Computed values

simple cubic Ge, B_i (q = 0), 32 atoms per supercell
functional: DFT-PBE
density of states within about 0.4 eV of the Fermi level: 0.461 states/eV per atom

Ag, Vac_Ag (q = 0), 27 atoms per supercell
functional: DFT-PBEsol
density of states within about 0.4 eV of the Fermi level: 0.250 states/eV per atom

Li3TlTe3 (Pm-3m), Vac_Tl (q = 0), 28 atoms per supercell
functional: DFT (LDA)
density of states within about 0.4 eV of the Fermi level: 0.479 states/eV per atom

TiAu4 (C2/m), Ag substituting for Au, 1 in 24
functional: DFT-PBE
remark: doubtful
density of states within about 0.4 eV of the Fermi level: 0.489 states/eV per atom

ZrGeSi (F222), (110) surface plane, 8.9 Å thick layer
functional: DFT-PBEsol
density of states within about 0.4 eV of the Fermi level: 0.580 states/eV per atom

TiAs (P63/mmc)
functional: DFT (r2SCAN)
density of states within about 0.4 eV of the Fermi level: 0.486 states/eV per atom

ZrTa2C3 (P-3m1)
functional: DFT-PBEsol
density of states within about 0.4 eV of the Fermi level: 0.299 states/eV per atom

CuGaTe2 (R3m)
functional: DFT-PBEsol
density of states within about 0.4 eV of the Fermi level: 0.204 states/eV per atom

TaWMo2S8 (P3m1)
functional: r²SCAN+D3(BJ)
density of states within about 0.4 eV of the Fermi level: 0.178 states/eV per atom

ScNbSi (Fmmm)
functional: DFT-PBEsol
density of states within about 0.4 eV of the Fermi level: 0.627 states/eV per atom

Si9C (R3m), Vac_Si (q = 0) (site 3 of 9), 40 atoms per supercell
functional: DFT-PBEsol
density of states within about 0.4 eV of the Fermi level: 0.147 states/eV per atom

dhcp Co (P63/mmc), Fe substituting for Co (site 2 of 2), 25% Fe
functional: DFT (LDA)
density of states within about 0.4 eV of the Fermi level: 1.334 states/eV per atom
spin polarisation near the Fermi level: -6.66 %
net spin moment of the cell: 6.11 μB
largest spin moment on one atom: 1.632 μB

ScNbB2 (Pmn21)
functional: DFT-PBE
density of states within about 0.4 eV of the Fermi level: 0.549 states/eV per atom

LaPd5 (P6/mmm), neutral La vacancy, 36-atom cell
functional: DFT-PBEsol
density of states within about 0.4 eV of the Fermi level: 0.814 states/eV per atom

PtAs (P63/mmc), (11-20) surface, 7.8 Å film
functional: DFT-PBEsol
remark: doubtful
density of states within about 0.4 eV of the Fermi level: 0.374 states/eV per atom

TaMoN2 (P-3m1), Vac_Ta (q = 0), 36 atoms per supercell
functional: DFT (LDA)
density of states within about 0.4 eV of the Fermi level: 0.311 states/eV per atom

Z phase (NbCrN), Mn_Cr, sublattice concentration 1/8
functional: DFT-PBE
remark: doubtful
density of states within about 0.4 eV of the Fermi level: 0.448 states/eV per atom

TaNbC2 (P4/mmm), Vac_Nb (q = 0), 32 atoms per supercell
functional: revTPSS
density of states within about 0.4 eV of the Fermi level: 0.322 states/eV per atom

Au3Cu5Sn8 (P2/m), Ga_Sn (site 3 of 4), 6.25% Ga substitution
functional: DFT (r2SCAN)
density of states within about 0.4 eV of the Fermi level: 0.324 states/eV per atom

Mo3Fe3Al2C2 (P-4m2), Al_Mo (q = 0) (site 1 of 2), 30 atoms per supercell
functional: DFT-PBE
density of states within about 0.4 eV of the Fermi level: 0.777 states/eV per atom
spin polarisation near the Fermi level: -27.67 %
net spin moment of the cell: 14.9 μB
largest spin moment on one atom: 1.765 μB

CuSe2 (Pnnm)
functional: DFT-PBEsol
density of states within about 0.4 eV of the Fermi level: 0.467 states/eV per atom

Ca2Cu6P5 (Fmmm)
functional: DFT-PBEsol
remark: doubtful: it relaxed to a cell whose proportions differ from the given one's by over 8%
density of states within about 0.4 eV of the Fermi level: 0.208 states/eV per atom

NbVC (P3m1), B_i (q = 0), 27 atoms per supercell
functional: DFT-PBEsol
density of states within about 0.4 eV of the Fermi level: 0.525 states/eV per atom

Ag3Cu3Sn2 (Pmm2)
functional: r²SCAN+rVV10
density of states within about 0.4 eV of the Fermi level: 0.254 states/eV per atom

Ti2Pd3 (Cmcm)
functional: DFT-PBE
density of states within about 0.4 eV of the Fermi level: 0.899 states/eV per atom

RhCuAl4 (I422), neutral Rh vacancy, 24-atom cell
functional: TPSS
density of states within about 0.4 eV of the Fermi level: 0.414 states/eV per atom

Ga4Sb3As (P-43m)
functional: DFT-PBEsol
density of states within about 0.4 eV of the Fermi level: 0.040 states/eV per atom
shear modulus (Hill average): 32.77 GPa
Young's modulus (Hill average): 82.03 GPa
energy of mixing from GaSb and GaAs in the F-43m structure: 21.43 meV/atom
Poisson's ratio (Hill average): 0.252
Vickers hardness (empirical estimate): 4.949 GPa

TiPtSe3Te, two-dimensional structure
functional: DFT-PBE
density of states within about 0.4 eV of the Fermi level: 0.232 states/eV per atom

Mo6GaSb (Pm-3)
functional: DFT-PBE
density of states within about 0.4 eV of the Fermi level: 0.552 states/eV per atom

TaMo2CrN4 (P3m1)
functional: rev-vdW-DF2
remark: doubtful: a missing or small moment may come from starting with too little spin, or none
density of states within about 0.4 eV of the Fermi level: 0.430 states/eV per atom

SrCa2Cu3O6 (P2/m), F substituting for O (site 1 of 2), 1 in 12
functional: DFT (r2SCAN)
density of states within about 0.4 eV of the Fermi level: 0.172 states/eV per atom

K2OsBr6 (Fm-3m)
functional: r²SCAN+rVV10
density of states within about 0.4 eV of the Fermi level: 0.366 states/eV per atom
spin polarisation near the Fermi level: -98.02 %
largest spin moment on one atom: 1.503 μB